Calculated properties

Task: estimate the r2SCAN+rVV10 result for the (110) face of sodium hexafluoroscandate (Na3ScF6) in No. 206.
Answer: specific surface energy 0.67 J/m^2

Task: estimate the DFT (r2SCAN) result for cubic Al$_7$Cu$_{16}$Nd$_6$ in Fm-3m.
Answer: incompressibility 89 GPa

Task: estimate the DFT (r2SCAN) result for orthorhombic Ga$_2$Pt$_3$GeSi$_3$ in Imm2.
Answer: incompressibility 152 GPa

Task: estimate the HSE06+TS (on r2SCAN+D4's structures) result for orthorhombic HfSe$_5$ in Cmcm (scheme: MBD-FI, parts: layers).
Answer: HSE06 exfoliation energy E$_{exf}$ with TS dispersion correction 18.4 meV/Å²

Task: estimate the hybrid DFT (HSE06) result for trigonal BeSrPH in P3m1.
Answer: hole Fermi surface complexity factor (HSE06) 1.1, smallest eigenvalue of the HSE06 hole effective mass tensor 0.66 mₑ, maximum effective mass of holes over all directions with the HSE06 hybrid functional 0.74 mₑ, minimum vertical separation between the two highest valence bands near the VBM (HSE06) 0.43 eV, assured hole Fermi surface complexity factor (HSE06) 1.1 and assured m*$_{DOS}$,h (HSE06) 0.73 mₑ

Task: estimate the EOM-CCSD result for cubic LiF in Fm-3m.
Answer: mean photon energy of the F-centre absorption band by equation-of-motion CCSD 5.81 eV, F-centre transition energy (lowest band component, EOM-CCSD) 5.81 eV and F-band splitting from EOM-CCSD 0.00 eV

Q: What does DFT (r2SCAN) give for tetragonal Be$_4$CdTe$_5$ in I-4m2?
A: The ρ is 5.25 g/cm³, the formation energy with respect to competing phases is 37 meV atom⁻¹ and the cohesive energy E$_c$ is 3.21 eV/atom.

Q: What does a learned potential, on a structure that the potential relaxed and DFT didn't give for tetragonal Al$_8$TaTi$_3$ in I4/mmm?
A: The MLIP-relaxed volume (no DFT relaxation) is 15.94 Å3/atom, the MLIP formation energy (MLIP-relaxed structure, no DFT relaxation) is -0.329 eV/atom and the machine-learned force field energy above the hull of competing phases (MLFF-optimised geometry, not optimised by DFT) is 73 meV atom⁻¹.

Q: What does DFT (r2SCAN) give for YFe5Ge in P4/nmm (remark: the magnetic order is undecided)?
A: The largest atom-resolved magnetic moment is 2.86 μ_B, the magnetic polarization J is 1.47 T, the magnitude of the spin polarisation of the Fermi-level density of states is 47 % and the lowest energy among non-FM spin configurations, referenced to FM is 0.0 meV per magnetic atom.

Q: What does r2SCAN+rVV10 give for rhombohedral Be$_6$KI$_{13}$(10-10) surface in R-3?
A: The specific surface energy is 0.21 J/m^2.

Q: What does DFT (r2SCAN) give for triclinic RuHg$_6$Ag$_{16}$LiSi$_8$O$_{32}$ in P1?
A: The modulus of rigidity (G) is 20 GPa and the Young's modulus (Y) is 55 GPa.

Q: What does r2SCAN+rVV10 give for WO3 in Pnma?
A: The theoretical E$_g$^dir is 2.63 eV.
Experimentally, WO3 (P21/c) has a smallest direct gap of 3.5 eV (direct optical gap, photoelectrochemical).